crystal & symmetry & case & theory & result & experiment \\
\hline
ZnMoO$_{4}$ & I4$_{1}$/a, #88 & - & DFT-PBEsol & D$_{calc}$ 5.679 g cm⁻³; average distance from each atom to its closest neighbor 1.831 Å; lattice parameter a 4.791 Å; avg. NN distance at the Zn site (8 neighbors) 2.289 Å & ZnMoO4 (P-1): density = 4.34 g/cm³ \\
KRbLa$_{2}$O$_{4}$ & P$\bar{6}$m2, #187 & - & DFT-PBEsol & D$_{calc}$ 5.159 g cm⁻³; average distance from each atom to its closest neighbor 2.559 Å; lattice parameter a 3.693 Å; length of lattice vector c 12.71 Å; avg. NN distance at the K site (6 neighbors) 2.872 Å & - \\
InMnGaCl$_{6}$ & P312, #149 & spins alternating (10-11) planes & DFT-PBEsol & D$_{calc}$ 3.153 g cm⁻³; average distance from each atom to its closest neighbor 2.476 Å & - \\
LiAgHgSiS4 & Pc & - & DFT-PBEsol & D$_{calc}$ 4.631 g cm⁻³; average distance from each atom to its closest neighbor 2.264 Å; lattice parameter a 6.470 Å; length of lattice vector b 6.859 Å; length of lattice vector c 9.994 Å; conventional-cell β 130.3 ° & - \\
Pt$_{2}$PN$_{3}$ & P2$_{1}$, #4 & - & DFT-r2SCAN & D$_{calc}$ 11.65 g cm⁻³; average distance from each atom to its closest neighbor 1.725 Å; lattice parameter a 5.089 Å; length of lattice vector b 5.087 Å; length of lattice vector c 5.100 Å; conventional-cell β 91.02 ° & - \\
WMoRuCu & Pmm2, #25 & - & DFT-r2SCAN & D$_{calc}$ 12.97 g cm⁻³; average distance from each atom to its closest neighbor 2.674 Å; lattice parameter a 2.759 Å; length of lattice vector b 4.349 Å; length of lattice vector c 4.742 Å; avg. NN distance at the Cu site (12 neighbors) 2.711 Å & - \\
C20H28O4 & P-1 & - & HSE06+D3 & D$_{calc}$ 1.281 g cm⁻³; average distance from each atom to its closest neighbor 1.157 Å; lattice parameter a 5.740 Å; length of lattice vector b 6.329 Å; length of lattice vector c 12.55 Å; avg. NN distance at the O site (2 neighbors) 1.387 Å & - \\
Rb2Al2PbSn & P4mm & - & DFT-r2SCAN & D$_{calc}$ 4.624 g cm⁻³; average distance from each atom to its closest neighbor 3.114 Å; lattice parameter a 4.678 Å; length of lattice vector c 9.039 Å; avg. NN distance at the Al site (12 neighbors) 3.361 Å & - \\
HfRh & Pmma, #51 & - & DFT-r2SCAN & D$_{calc}$ 13.58 g cm⁻³; average distance from each atom to its closest neighbor 2.756 Å; lattice parameter a 13.97 Å; length of lattice vector b 3.104 Å; length of lattice vector c 4.763 Å; avg. NN distance at the Hf site (12 neighbors) 2.939 Å & - \\
Ag$_{3}$PSe$_{4}$ & P$\bar{4}$3m, #215 & - & DFT-r2SCAN & D$_{calc}$ 5.519 g cm⁻³; average distance from each atom to its closest neighbor 2.396 Å; lattice parameter a 5.865 Å; avg. NN distance at the P site (4 neighbors) 2.242 Å & - \\
BeHg$_{3}$S$_{2}$Se$_{2}$ & R3m, #160 & - & DFT-PBEsol & D$_{calc}$ 7.179 g cm⁻³; average distance from each atom to its closest neighbor 2.406 Å; lattice parameter a 4.057 Å; length of lattice vector c 40.55 Å; avg. NN distance at the Hg site (4 neighbors) 2.570 Å & - \\
Ag2Ga3Sn & C2/m & - & DFT-r2SCAN & D$_{calc}$ 7.876 g cm⁻³; average distance from each atom to its closest neighbor 2.866 Å; lattice parameter a 9.812 Å; length of lattice vector b 4.228 Å; length of lattice vector c 5.778 Å; conventional-cell β 107.0 ° & - \\
CS2 & P42/mnm & - & HSE06+D3 & D$_{calc}$ 1.359 g cm⁻³; average distance from each atom to its closest neighbor 1.541 Å; lattice parameter a 5.441 Å; length of lattice vector c 6.285 Å; mean first-shell distance at the S site 1.541 Å & CS2 (phase not stated): density = 1.5539 g/cm³ (157.5 K) \\
BeZn5S4Te2 & R3 & - & DFT-HSE06 & D$_{calc}$ 4.606 g cm⁻³; average distance from each atom to its closest neighbor 2.345 Å; lattice parameter a 6.815 Å; length of lattice vector c 19.34 Å; avg. NN distance at the Be site (4 neighbors) 2.229 Å & - \\
CoPdTi$_{2}$ & Pm, #6 & - & DFT-PBEsol & D$_{calc}$ 7.678 g cm⁻³; average distance from each atom to its closest neighbor 2.475 Å; lattice parameter a 2.842 Å; length of lattice vector b 4.199 Å; length of lattice vector c 4.804 Å; conventional-cell β 99.91 ° & - \\
EuPdGe3 & I4mm & - & DFT-PBEsol & D$_{calc}$ 8.102 g cm⁻³; average distance from each atom to its closest neighbor 2.608 Å; lattice parameter a 4.421 Å; length of lattice vector c 9.990 Å; avg. NN distance at the Pd site (5 neighbors) 2.459 Å & a = 4.446, c = 10.153 Å (BaNiSi3 type) \\